First-principles data

## CeTh₆HfO₁₆ (space group F-43m, #216)
r²SCAN results
bulk elastic modulus: 160 GPa

## sodium trititanate (space group P2₁/m, #11)
r²SCAN results
bulk elastic modulus: 105 GPa

## MoIrPd (space group P2/m, #10)
r²SCAN results
bulk elastic modulus: 268 GPa

## LaPt4Hg (space group P63mc)
r²SCAN results
bulk elastic modulus: 160 GPa

## La₂SbN (space group C2/c, #15)
r2SCAN+rVV10 results
bulk elastic modulus: 46 GPa

## Mg₄Ag₁₁Be (space group Amm2, #38)
r²SCAN results
bulk elastic modulus: 90 GPa

## Mg₃ZnO₄ (space group R-3m, #166)
r2SCAN+rVV10 results
bulk elastic modulus: 176 GPa

## La₂OSeF₂ (space group P6₃/m, #176)
r²SCAN results
bulk elastic modulus: 81 GPa

## Cu6SnWSe8 (space group F-43m)
r2SCAN+rVV10 results
bulk elastic modulus: 56 GPa

## LiAgSiS₃ (space group P2₁/c, #14)
r2SCAN+rVV10 results
bulk elastic modulus: 42 GPa

## CrWO₄ (space group P2₁/c, #14)
r2SCAN+U results
bulk elastic modulus: 242 GPa

## Ni₁₈ZnGa₁₁Al₆ (space group Pm, #6)
r²SCAN results
bulk elastic modulus: 176 GPa

## KSrRu3As3 (space group P4/nmm)
r2SCAN+rVV10 results
bulk elastic modulus: 49 GPa

## Y₂₃AgAl₈O₄₈ (space group Pm, #6)
r²SCAN results
bulk elastic modulus: 145 GPa

## palladium dioxide (space group Pnnm, #58)
r2SCAN+rVV10 results
bulk elastic modulus: 103 GPa

## indium(I) bromide (space group Cmcm, #63)
r2SCAN+rVV10 results
bulk elastic modulus: 21 GPa

## Cu2Mo4O13 (space group P-1)
r²SCAN results
bulk elastic modulus: 59 GPa

## Hf₄N (space group P-3m1, #164)
r²SCAN results
bulk elastic modulus: 142 GPa

## LaCo₃Ga₄ (space group P4/mmm, #123)
r²SCAN results
bulk elastic modulus: 104 GPa

## GaAl₃O₆ (space group R3, #146)
r²SCAN results
bulk elastic modulus: 251 GPa

## Rh2Ir2Si3Sb (space group P21/c)
r²SCAN results
bulk elastic modulus: 199 GPa

## Ba24In16P31Cl (space group P1)
r²SCAN results
bulk elastic modulus: 42 GPa

## HfGe (space group Cmcm, #63)
r²SCAN results
bulk elastic modulus: 136 GPa

## BeAu₂O₄ (space group Fddd, #70)
r2SCAN+rVV10 results
bulk elastic modulus: 145 GPa